First-principles data

film of Ca4Al6O13 (100) [I-43m] on Ge (100) [Fd-3m]
functional: r²SCAN+rVV10
work of separation: 0.87 J/m²
shortest distance across: 1.84 Å
interface dipole: -2.02 eV